Simulation summary

According to r2SCAN, an O atom (neighbours Ga at 1.83 Å (which has 4 O), Zn at 1.98 Å (5 O), Zn at 2.02 Å (4 O), In at 2.24 Å (6 O); 2.24 Å from the defect) at an O vacancy (charge +2; the missing O was bonded to 2 Ga and 2 Zn; nearest metals Ga at 2.1 Å, Zn at 2.2 Å, Zn at 2.3 Å, Ga at 2.4 Å and In at 3.4 Å) in amorphous phase of InGaZnO4 (3 K/ps quench) (remark: such values missed their lab check; a learned potential made the glass) has a quadrupole coupling C_Q of ¹⁷O of -2.98 MHz and a field-gradient asymmetry η of 0.79.

At the r2SCAN level, an O atom (bonded to 1 In, 1 Ga and 1 Zn; 2.62 Å from the defect) at an O vacancy with one H 3.6 Å away (charge -1; as H on metal; the missing O was bonded to 1 In, 2 Ga and 1 Zn; the metals nearest to the vacant site are Ga at 1.3 Å, In at 1.7 Å, Zn at 2.7 Å, Ga at 3.1 Å and Zn at 3.3 Å) in amorphous oxide with a metal composition of In:Ga:Zn = 2:1:3 (remark: such values missed their lab check; a learned potential made the glass; metals trap two of the electrons, and in HSE06 such forms are almost never as stable as charge +1) shows a quadrupole coupling C_Q of ¹⁷O of 4.64 MHz and a field-gradient asymmetry η of 0.24.

At the HSE06 on r2SCAN geometries level, an O atom (bonded to 1 In, 1 Ga and 1 Zn; to 2 In and 1 Ga without the defect; 3.66 Å from the defect) at interstitial H (charge -1; as a hydroxyl; nearest metals Ga at 2.3 Å, Ga at 2.6 Å, Zn at 2.6 Å, Ga at 2.7 Å and In at 2.9 Å) in amorphous In-Ga-Zn oxide (In:Ga:Zn = 3:2:1) (remark: such values missed their lab check; a learned potential made the glass; it may ionize in a larger cell; metals trap two of the electrons, and in HSE06 such forms are almost never as stable as charge +1) shows a quadrupole coupling C_Q of ¹⁷O of 4.00 MHz.

At the r2SCAN level, an O atom (bonded to 2 Ga and 1 Zn; 2.73 Å from the defect) at interstitial H (charge -1; as a hydroxyl; nearest metals Ga at 2.3 Å, Zn at 2.6 Å, Ga at 2.6 Å, In at 2.8 Å and Zn at 2.9 Å) in amorphous oxide with a metal composition of In:Ga:Zn = 1:4:1 (remark: such values missed their lab check; a learned potential made the glass; metals trap two of the electrons, and in HSE06 such forms are almost never as stable as charge +1; includes a lasting rearrangement of the glass) shows a quadrupole coupling C_Q of ¹⁷O of 5.64 MHz and a field-gradient asymmetry η of 0.83.

According to HSE06 on r2SCAN geometries, an O atom (bonded to 1 In and 3 Ga; 2.42 Å from the defect) at an O vacancy (charge +2; the missing O was bonded to 3 In and 1 Ga; nearest metals In at 2.3 Å, In at 2.3 Å, Ga at 2.5 Å, In at 2.9 Å and Ga at 3.6 Å) in amorphous In-Ga oxide (In:Ga = 1:2) (remark: such values missed their lab check; a learned potential made the glass; includes a lasting rearrangement of the glass) has a quadrupole coupling C_Q of ¹⁷O of 2.42 MHz.

At the r2SCAN level, an O atom (bonded to 3 Ga; 3.46 Å from the defect) at an O vacancy holding one H (charge -1; as H on metal; the missing O was bonded to 1 In and 2 Ga; nearest metals Ga at 2.0 Å, Ga at 2.2 Å, In at 2.3 Å, In at 2.8 Å and In at 3.5 Å) in amorphous In-Ga-O with In:Ga = 1:1 (remark: such values missed their lab check; a learned potential made the glass; metals trap two of the electrons, and in HSE06 such forms are almost never as stable as charge +1; includes a lasting rearrangement of the glass) shows a quadrupole coupling C_Q of ¹⁷O of 4.22 MHz and a field-gradient asymmetry η of 0.53.

At the LAK on r2SCAN geometries level, an O atom (bonded to 2 In and 1 Ga at 1.78 to 2.22 Å) in amorphous In-Ga-O with In:Ga = 2:1 (pristine, quenched model 7) (remark: such values missed their lab check; a learned potential made the glass) shows a quadrupole coupling C_Q of ¹⁷O of 5.20 MHz.

At the r2SCAN with semicore states level, an O atom (bonded to 1 Ga and 2 Zn at 1.81 to 2.05 Å) in amorphous Ga-Zn-O with Ga:Zn = 1:1 (pristine, quenched model 3) (remark: such values missed their lab check; a learned potential made the glass) shows a quadrupole coupling C_Q of ¹⁷O of 3.62 MHz.